Simulation summary

Within PBEsol, tetragonal Ba-Mg-Ga compound BaMgGa3 [I-4m2] is found to have a unit-cell edge length a of 4.503 Å, a c-axis length of 11.35 Å, a volumetric mass density of 5.352 g cm⁻³, a mean nearest-neighbour distance of 2.812 Å and a shortest interatomic contact of 2.581 Å. Within r²SCAN, tetragonal V-Ni-Ga compound VNi14Ga [P4/mmm] (remark: doubtful) is found to have a unit-cell edge length a of 4.962 Å and a c-axis length of 6.990 Å.